First-principles data

r²SCAN+rVV10 predicts that the reaction [C4H9S]* + Mo(CO)6 → [C4H9S]Mo(CO)5* + CO at a full inhibitor layer of butanethiol (bound by BuSH → C4H9S* + ½ H2; 5.6 per nm²), less one molecule per cell, on pristine (100) surface of TiN (1.78 nm² cell) (remark: an unconfirmed saddle; the reference layer relaxed to a lower form) has a partial charge of the reacting S atom at the transition state from Bader analysis of -0.55 e, a partial charge of the reacting Mo atom at the transition state from Bader analysis of 1.48 e and a partial charge of the reacting C atom at the transition state from Bader analysis of 1.01 e.
rev-vdW-DF2//r²SCAN+rVV10 gives the reaction O-H* + Hf(NMe2)4 → O-Hf(NMe2)3* + HNMe2 (Hf(NMe2)4 = tetrakis(dimethylamido)hafnium) at a full inhibitor layer of HCOOH (bound by HCOOH + OH* → CHO2* + H2O; 6.7 per nm²), less one molecule per cell, on amorphous HfO2 with 6.7 OH per nm² (1.19 nm² cell) (remark: not checked against measurements; one patch of a glass that a learned potential made; other bonds change too; the inhibitors move aside, over an unknown barrier) an energy of the adsorbed products relative to the separated reactants of -1.05 eV and a reaction energy to the fully separated products, referenced to the separated reactants of -0.69 eV.
HSE06-D3(BJ)//r²SCAN+rVV10 predicts that tricarbonyl(trimethylenemethane)ruthenium adsorbed on a full inhibitor layer of (dimethylamino)dimethyl(3,3,3-trifluoropropyl)silane (bound by SiMe2(C2H4CF3)(NMe2) + H* → SiC5H10F3* + C2H7N; 2.1 per nm²), less one molecule per cell, on amorphous SiO2 surface with an OH density of 4.1 nm⁻² (1.45 nm² cell) (remark: not checked against measurements; one patch of a glass that a learned potential made; the slab has a lower form) has a molecular adsorption energy, E(surface + molecule) − E(surface) − E(molecule) of -0.75 eV.
rev-vdW-DF2//r²SCAN+rVV10 gives tricarbonyl(trimethylenemethane)ruthenium adsorbed on a full inhibitor layer of p-toluidine (bound by toluidine → C7H8N* + ½ H2; 1.9 per nm²) on bare Ru(0001) slab (1.57 nm² cell) (remark: not checked against measurements; it binds more strongly between the inhibitors) a molecular adsorption energy, E(surface + molecule) − E(surface) − E(molecule) of -0.43 eV.
r²SCAN+rVV10 predicts that the reaction Ru(tmm)(CO)3 → Ru(tmm)(CO)2* + CO* (Ru(tmm)(CO)3 = tricarbonyl(trimethylenemethane)ruthenium) at a full inhibitor layer of 1,3-diisopropylimidazol-2-ylidene (bound by IiPr → IiPr*; 1.3 per nm²), less one molecule per cell, on bare Cu(111) slab (1.48 nm² cell) has a partial charge of the reacting Cu atom at the transition state from Bader analysis of 0.15 e, a partial charge of the reacting Ru atom at the transition state from Bader analysis of 0.63 e and a partial charge of the reacting C atom at the transition state from Bader analysis of 0.71 e.
r²SCAN+rVV10 predicts that the reaction SiH2I2 → SiH2I* + I* at a full inhibitor layer of butanethiol (bound by BuSH → C4H9S* + ½ H2; 6.1 per nm²) on bare W(110) (1.48 nm² cell) (remark: not checked against measurements; other bonds change too; the inhibitors move aside, over an unknown barrier) has an energy of the adsorbed products relative to the separated reactants of -0.45 eV.
transition-state theory on r²SCAN+rVV10 predicts that the reaction Si-H* + NiCp2 → Si-Ni(C5H5)* + CpH (NiCp2 = bis(cyclopentadienyl)nickel) on Si(100)-(2×1), with one H on each dimer atom (1.18 nm² cell, gas at 10 Pa) (remark: this method missed its lab check on sticking probabilities; a spin crossing wasn't calculated; its electronic state is in doubt) has an Arrhenius activation energy referenced to the adsorbed state at 250 °C of 0.78 eV, a log10 of the forward prefactor in s⁻¹ at 250 °C, with the adsorbed state as the initial state of 11.3, a log10 k_fwd (k_fwd in s⁻¹, adsorbed reactant) at 250 °C of 3.7, a common logarithm of the rate coefficient for the reverse process (per second) at 250 °C of 10.7 and a log10 γ (γ = reaction probability per collision) at 250 °C of -8.6.
optB88-vdW//r²SCAN+rVV10 gives the reaction N-H* + Si(NCO)4 → N-Si(NCO)3* + HNCO on amorphous Si3N4 with 4.3 NH2 and 4.3 NH per nm² (1.16 nm² cell) (remark: r2SCAN+rVV10 missed its lab check on barriers; its edge-sharing tetrahedra may be unusually reactive; one patch of a glass that a learned potential made; the slab has a lower form) an E_TS − E_IS, with the adsorbed state as initial state (IS) of 0.41 eV and a transition-state energy relative to the separated reactants of -0.66 eV.